Simulation summary

crystal, symmetry, case, functional, remark, specific surface energy [J m⁻²]
Ni₃AgSn₃(010) surface, Cm, d_slab = 8.2 Å, r2SCAN+rVV10, doubtful: it includes the strain energy of another functional's geometry, 1.3
RbK5As2, P3m1, "(11-20) surface, 8.7 Å film", PET-OMAD-S (machine-learned potential), -, 0.2
NiCu₂Zn₃(101) surface, P4/mmm, d_slab = 10.4 Å, vdW-DF3-opt1, doubtful: it includes the strain energy of another functional's geometry, 1.7
Ba₂SiO₂S₂(010) surface, P2₁/m, d_slab = 6.1 Å, DFT (r2SCAN), -, 0.5
TaCu₅(110) surface, P4/mmm, d_slab = 5.7 Å, hybrid DFT (HSE06), doubtful: it includes the strain energy of another functional's geometry, 1.8
CsBC₂F₈(010) surface, P2₁/m, d_slab = 7.5 Å, hybrid DFT (HSE06), -, 0.1
AuAg(10-11) surface, P-3m1, d_slab = 9.6 Å, PBEsol+D3(BJ), doubtful: it includes the strain energy of another functional's geometry, 1.8
Y₃CuGa₂Al₃(10-10) surface, P-62m, d_slab = 17.9 Å, HSEsol, doubtful: it includes the strain energy of another functional's geometry, 1.5
MnIr₂Al₃(110) surface, P4/mmm, d_slab = 8.3 Å, DFT (r2SCAN), -, 2.0
Cr₃Mn₄(001) surface, I4/mmm, d_slab = 9.7 Å, r2SCAN+rVV10, -, 4.0
MoZnInF₆(11-20) surface, P312, d_slab = 11.0 Å, hybrid DFT (HSE06), -, 0.5
La₂Au₆Al(11-20) surface, P-3m1, d_slab = 6.3 Å, DFT-PBEsol, -, 1.0